DFT results

Crystal & Symmetry & Method & Remark & Formation energy [eV per atom] \\
\hline
AgInSb & #160 & PET-OMAD-S (machine-learned potential) & - & 0.11 \\
InAuS & #166 & SG4 & doubtful: it includes the strain energy of another functional's geometry & 0.06 \\
Sn$_{2}$CuO$_{3}$ & #11 & rev-vdW-DF2 & - & -1.13 \\
InSb$_{3}$Al$_{4}$N$_{8}$ & #160 & LDA & doubtful: it includes the strain energy of another functional's geometry & -0.65 \\
In4AlP2Sb3 & C2 & PBEsol & - & 0.07 \\
Ti6InGaN2 & P4/mmm & PET-OMAD-S (machine-learned potential) & - & -1.06 \\
Ti$_{2}$ZnN & #166 & OFR2 & doubtful: it includes the strain energy of another functional's geometry & -1.16 \\
ordered Sr$_{0.5}$Ca$_{0.5}$AuIn & #164 & PBEsol & - & -0.66 \\